C14H32B2CoO18 (P-1, #2) by r2SCAN+rVV10 => electrons per atom (filled shells, Co 3d) 7.2, band centre from the valence band top (filled shells, Co 3d) -1.76 eV, electrons per atom (filled shells, H 1s) 0.4, band centre from the valence band top (filled shells, H 1s) -8.08 eV, electrons per atom (filled shells, B 2p) 1.3, band centre from the valence band top (filled shells, B 2p) -6.11 eV
Rb2NiRh3F12 (R-3m) by r2SCAN+U => net moment 0.06 μB/atom
Ca4Pd5P5 (Cmcm, #63) by r²SCAN => resistivity times mean free path along worst axis 40.1 ×10⁻¹⁶ Ω m²
CuSbSe (Pnma, #62) by r²SCAN => states at the Fermi level per eV per atom of its element (Cu 3d) 0.015, states at the Fermi level per eV per atom of its element (Sb 5s) 0.001, states at the Fermi level per eV per atom of its element (Sb 5p) 0.020, states at the Fermi level per eV per atom of its element (Se 4p) 0.024